Crystal; Space group; Method; Largest screened d-shell local moment in the paramagnetic phase [μ_B]; Highest instantaneous on-site magnetic moment of the d electrons [μ_B]; Ratio of the quasiparticle effective mass to the band mass
V-Co compound VCo3; I4/mmm; PBEsol+DMFT; 0.488; 1.873; 1.704